First-principles data

| formula | symmetry | method | result |
|---|---|---|---|
| TbS2H | P2_1/m | r²SCAN+rVV10 | cell volume per atom 19.0 A^3/atom |
| BeCu2SiTe4 | I-4 | DD-r²SCANH with spin-orbit coupling | computed band gap 1.15 eV |